Simulation summary

Ni₃Si (space group Pm-3m, cubic), vacancy-mediated migration of Na, occupying the Ni lattice site, associated with a missing Ni atom | DFT-r2SCAN | Bader charge of Na (at the transition state) 0.73 e | magnetic moment of Na (at the transition state) 0 μB | relaxation volume (at the transition state) 5.8 Å³ | shortest Na-Ni distance (at the transition state) 2.45 Å | shortest Na-Si distance (at the transition state) 2.62 Å
α-GaN, complex of a N vacancy and a Fe atom occupying a Ga lattice site (V_N–Fe_Ga), net spin moment: 5 μB for charge +1, 4 μB for charge 0 | HISS (remark: such barriers missed their lab check, and real ones can be far lower) | Marcus capture barrier (electron capture at charge +1) 1.54 eV | classical capture barrier from the configuration-coordinate curves (hole capture at charge 0) 0.55 eV | Marcus capture barrier (hole capture at charge 0) 0.52 eV
HfB₂ (space group P6/mmm, hexagonal), vacancy-mediated migration of Mo, occupying the Hf lattice site, associated with a missing Hf atom | optB86b-vdW on r2SCAN geometries (remark: not checked against measurements; may not be converged with the cell's size) | solute-vacancy binding energy (positive if they attract) 0.57 eV
amorphous Si₂N₂O with NH₂, OH and NH surface densities of 1.7, 3.4 and 3.4 nm⁻², respectively, etch step (*N)(*O)2Si(NH2) + HF(g) + H2O(g) → (*O)2SiF(NH2) + *NH + H2O(g) (HF breaking the Si-N back bond, with H2O as the proton's relay), at the Si atom initially bonded to two O (1.63, 1.64 Å) and two N (1.71, 1.72 Å), 1.72 Å bond cleaved, 1.18 nm² surface cell | HSE06-D3(BJ)//r2SCAN+rVV10 (remark: one patch of a glass that a learned potential made; one site of one small amorphous model; the surface is metastable, as it has a lower form) | theoretical gap of the thin slab with its surface states (before the step) 5.19 eV | highest occupied level of the slab (before the step, relative to vacuum) -6.25 eV | lowest unoccupied level of the slab (before the step, relative to vacuum) -1.06 eV
monoclinic HfO₂(010) with tungsten(110) top and bottom electrodes, O atom (bonded to 1 Si at 1.86 Å and 3 W at 2.09 to 2.31 Å; bonded to the added Si; 1.4 Å outside the electrode's outer plane) at Si on Hf's site (2.8 Å into the monoclinic HfO2(010) from the electrode's outer plane) in a stack | DFT-r2SCAN (remark: one small model of the interface; includes a wider rearrangement of the stack; atoms move off their sites) | Bader charge of O (ground state) -1.38 e
PH3 adsorbed on α-quartz SiO2(0001) with 9.7 F per nm², coverage 0.70 per nm², intact | r2SCAN+rVV10 | net Bader charge on the adsorbate 0.04 e | vacuum level shift on adsorption -0.19 eV
the reaction H2O2* → OOH* + H* on Ir(111) precovered with 1.9 hfac per nm², 1.61 nm² cell, hfac: hexafluoroacetylacetonate | rev-vdW-DF2 (remark: this method missed its lab check on clean surfaces' barriers; the barrier may be far too high, as the path may not begin at the reactant's lowest pose; any barrier to entering the layer is left out; only an estimate, as no saddle converged; a reactant or product has no intact minimum; further bonds break past the saddle) | energy of the transition state relative to the gas-phase reactant -0.23 eV
silicon (100) surface in the 2×1 reconstruction with one fluorine atom bonded to each dimer atom, N atom (in C2H6N; bonded to 2 C, and to Si of the surface) of reacted HfCp(NMe2)3 (split into C9H17FHfN2 (with F from the slab, with no bond to the surface) and C2H6N (on Si)), coverage = 0.85/nm2 | HSE06 ΔSCF on r2SCAN+rVV10 geometries (remark: its lab check passed, but had no case like this; other products may be lower) | core-level N 1s binding energy (from the vacuum level of the adsorbate-free surface, calibrated to one measured line) 404.03 eV
decomposition of surface-bound SiHCl₃ to surface-bound SiCl₃ and H on Si-terminated MnP-type RhSi(011) (b < a < c) bearing a Rh precoverage of 20.2 per nm², lateral cell area: 1.58 nm² | RPBE//rev-vdW-DF2 (remark: an adsorbed state may be short-lived; it may split as it lands; the path may rise further; only an estimate, as no saddle converged; further bonds break past the saddle; the reactant is unbound in this method, so this means little) | activation barrier from the adsorbed reactant 0.27 eV
N(CH3)2 adsorbed on Al-terminated γ-TiAl(110) precovered with 17.5 Al per nm², lateral cell area: 1.37 nm² | rev-vdW-DF2 | net Bader charge on the adsorbate -0.93 e | work function change on adsorption -0.45 eV | highest harmonic wavenumber of the adsorbate 2987 cm-1
polar orthorhombic (Pca21) HfO2 with Y on 12.5% of the cation sites and compensating vacancies on 3.12% of the O sites, (111) film at +2% biaxial strain, one quasi-random Hf28Y4O62 cell, uniform polarization reversal with the polar and spacer layers swapping roles | r2SCAN+rVV10 | volume per cation site (at the transition state) 34.41 Å³ | theoretical band gap (at the transition state) 4.13 eV
adsorbate-free monoclinic ZrO₂(-111) surface, ordered monolayer of C6H6O (R-OH → RO* + H*, R = phenyl, H* on a surface anion), Γ = 2.25 molecules nm⁻², 1/cell | rev-vdW-DF2 (remark: not checked against measurements) | reaction energy per molecule (from the uncoated surface and the gas, negative if favourable) -2.00 eV | reaction energy per area (from the uncoated surface and the gas, negative if favourable) -4.5 eV/nm²
a Ge dangling bond (backed by three Ge) near the interface of HfO2 on Ge(001), 0.6 Å into the Ge from interface 1, the upper (001) face of Ge against HfO2, total charge 0, reaction: Ge-H → bare Ge + H in a nearby bond | DFT-HSE06 (remark: one path at one site in one model; the bonds that change differ from those named; not checked against measurements) | reaction energy (final less initial state) 1.21 eV
amorphous gallium zinc oxide with an atomic Ga:Zn ratio of 2:1, O atom (bonded to 2 Ga and 1 Zn; 3.35 Å from the defect) at an O vacancy (charge +2; the missing O was bonded to 2 Ga and 1 Zn; nearest metals Ga at 1.9 Å, Ga at 2.1 Å, Zn at 2.5 Å, Ga at 3.4 Å and Ga at 3.5 Å) | HSE06 on r2SCAN geometries (remark: such values missed their lab check; a learned potential made the glass) | quadrupole coupling C_Q of ¹⁷O 6.28 MHz
tetragonal TiSrO₃, complex of a Na atom occupying a Sr lattice site and a Na atom occupying a Sr lattice site (Na_Sr–Na_Sr), charge state -1, total spin 1/2, approximate point group C1 | DFT-HSE06 (remark: this charge is never the stable one; some of the distortion may be the host's own) | net spin on all the Na atoms 0.00 electrons | net spin on all the O atoms 1.08 electrons | net spin on all the Sr atoms -0.01 electrons | net spin on all the Ti atoms -0.07 electrons
(110) twin boundary in monoclinic HfO₂ with La substituted on a Hf site, q = -1, 1 solute atom per 1.15 nm² | DD-PBE0 (remark: not checked against measurements; no finite-size charge correction) | segregation energy from a substitutional site in bulk HfO2 (negative if bound) (most stable site) -0.79 eV